DFT results

Crystal & Space group & System & Method & Remark & Result \\
\hline
hexagonal N$_5$V$_2$W$_3$ & P-6m2 & $\mathrm{Nb_{V}}$ defect, 1 of 8 replaced & GGA-PBEsol & doubtful: the cell may not be fully relaxed & DOS within ~0.4 eV of E$_F$ 0.387 states/eV per atom \\
hexagonal Fe$_3$Hf$_2$Sn & P6$_3$/mmc & - & GGA-PBEsol & - & DOS within ~0.4 eV of E$_F$ 0.675 states/eV per atom; spin polarization near the Fermi level -9.51 %; maximum site-projected spin moment 1.644 μB \\
orthorhombic Nb$_4$Ta$_2$Ti$_3$ & Fmmm & - & LDA (VWN) & - & DOS within ~0.4 eV of E$_F$ 1.612 states/eV per atom \\
tetragonal AgCu$_2$Ni$_3$Sn$_2$ & P-4m2 & - & HSE & doubtful: it relaxed to a cell whose proportions differ from the given one's by over 8% & DOS within ~0.4 eV of E$_F$ 0.344 states/eV per atom \\
tetragonal CaPd$_2$Zn$_2$ & P4/mbm & - & r2SCAN+SOC & - & DOS within ~0.4 eV of E$_F$ 0.323 states/eV per atom \\
tetragonal CaCu$_2$P$_2$ & I4/mmm & - & N12 & - & DOS within ~0.4 eV of E$_F$ 0.288 states/eV per atom \\
hexagonal GeLaNi & P6$_3$/mmc & neutral $\mathrm{V_{Ni}}$ defect, 24-atom supercell & HSE & - & DOS within ~0.4 eV of E$_F$ 0.624 states/eV per atom \\
Mo6PtGa & Pm-3 & - & r²SCAN & - & DOS within ~0.4 eV of E$_F$ 0.655 states/eV per atom \\
rock-salt SSc & Fm-3m & $\mathrm{Sn_{Sc}}$ defect, 1 of 16 replaced & GGA-PBEsol & - & DOS within ~0.4 eV of E$_F$ 0.492 states/eV per atom \\
tetragonal Sb$_5$Sc$_8$Sn & I-4 & neutral $\mathrm{N_{i}}$ defect, 28-atom supercell & r²SCAN & - & DOS within ~0.4 eV of E$_F$ 0.806 states/eV per atom \\
Pd2AuZn3 & P4/mmm & neutral Zn-on-Pd antisite, 24-atom cell & HSE & - & DOS within ~0.4 eV of E$_F$ 0.279 states/eV per atom \\
Ga6N3P2As & Pm & B substituting for Ga (site 4 of 6), 1 in 12 & r²SCAN & - & DOS within ~0.4 eV of E$_F$ 0.029 states/eV per atom \\
Mn$_2$Nb Laves phase & - & - & LDA & - & DOS within ~0.4 eV of E$_F$ 1.490 states/eV per atom \\
CaZn & R-3m & Ni substituting for Zn, 1 in 14 & r2SCAN+rVV10 & - & DOS within ~0.4 eV of E$_F$ 0.712 states/eV per atom \\
Ti6PdAu & Pm-3 & neutral Pd vacancy, 32-atom cell & OFR2 & - & DOS within ~0.4 eV of E$_F$ 1.209 states/eV per atom \\
trigonal NiSb$_2$Ti$_3$Zr$_3$ & P31m & - & r²SCAN & - & DOS within ~0.4 eV of E$_F$ 0.894 states/eV per atom \\
Cu5Ge & C2/m & neutral Cu-on-Ge antisite, 36-atom cell & GGA-PBEsol & - & DOS within ~0.4 eV of E$_F$ 0.313 states/eV per atom \\
orthorhombic Fe$_2$Pd$_6$V & Fmmm & - & BEEF-vdW & doubtful & DOS within ~0.4 eV of E$_F$ 0.809 states/eV per atom; spin polarization near the Fermi level -52.29 %; maximum site-projected spin moment 2.984 μB \\
tetragonal PPd$_8$Zn$_2$ & P4/mmm & neutral $\mathrm{Pd_{Zn}}$ defect, 44-atom supercell & HSE & - & DOS within ~0.4 eV of E$_F$ 0.391 states/eV per atom \\
hexagonal Al$_3$CuTi$_2$ & P6$_3$/mmc & - & r²SCAN & - & DOS within ~0.4 eV of E$_F$ 0.531 states/eV per atom; spin polarization near the Fermi level -32.08 %; maximum site-projected spin moment 0.743 μB \\
orthorhombic H$_2$O$_5$Sr$_3$V$_2$ & Immm & $\mathrm{N_{O}}$ defect (site 1 of 3), x_N = 20% & r²SCAN & not the ground state & DOS within ~0.4 eV of E$_F$ 0.147 states/eV per atom; spin polarization near the Fermi level 98.41 %; M$_{tot}$ per cell 3 μB; maximum site-projected spin moment 1.222 μB \\
tetragonal Al & I4/mmm & $\mathrm{Ir_{Al}}$ defect, x_Ir = 1.56% & r²SCAN & - & DOS within ~0.4 eV of E$_F$ 0.343 states/eV per atom \\
RhIn2 & P4/mmm & Ru substituting for Rh, 1 in 8 & GGA-PBEsol & - & DOS within ~0.4 eV of E$_F$ 0.481 states/eV per atom \\
hexagonal CrPt$_3$ & P6$_3$/mmc & - & r²SCAN & - & DOS within ~0.4 eV of E$_F$ 1.240 states/eV per atom; spin polarization near the Fermi level 46.06 %; Voigt–Reuss–Hill shear modulus 70.74 GPa; Young's modulus E in the Hill approximation 192.0 GPa; second-order elastic constant C$_{11}$ 394.3 GPa; second-order elastic constant C$_{12}$ 158.5 GPa \\
hexagonal AlCu$_2$Hf & P6$_3$/mmc & - & optB88-vdW & - & DOS within ~0.4 eV of E$_F$ 0.365 states/eV per atom \\
orthorhombic Ga$_2$MgZn$_3$ & Immm & $\mathrm{Sn_{Mg}}$ defect, 1 of 6 replaced & HSE12 & - & DOS within ~0.4 eV of E$_F$ 0.236 states/eV per atom \\
trigonal AsP & P3m1 & neutral $\mathrm{O_{i}}$ defect, 36-atom supercell & rVV10 & - & DOS within ~0.4 eV of E$_F$ 0.199 states/eV per atom \\
monoclinic FeIr$_4$ & C2/m & - & r²SCAN & - & DOS within ~0.4 eV of E$_F$ 0.772 states/eV per atom; maximum site-projected spin moment 3.205 μB \\
tetragonal AmClO & P4/nmm & neutral $\mathrm{V_{O}}$ defect, 24-atom supercell & LDA+U & doubtful & DOS within ~0.4 eV of E$_F$ 0.305 states/eV per atom; spin polarization near the Fermi level 99.99 % \\
cubic Co$_4$IrTi & F-43m & - & WC & - & DOS within ~0.4 eV of E$_F$ 1.274 states/eV per atom; spin polarization near the Fermi level -50.17 %; maximum site-projected spin moment 1.466 μB \\
tetragonal CaMg$_5$Sc$_4$ & P4/mmm & neutral $\mathrm{V_{Mg}}$ defect (site 2 of 3), 40-atom supercell & BEEF-vdW & - & DOS within ~0.4 eV of E$_F$ 1.128 states/eV per atom \\
tetragonal MgNiSc$_2$ & P4/mmm & - & r²SCAN & - & DOS within ~0.4 eV of E$_F$ 0.705 states/eV per atom \\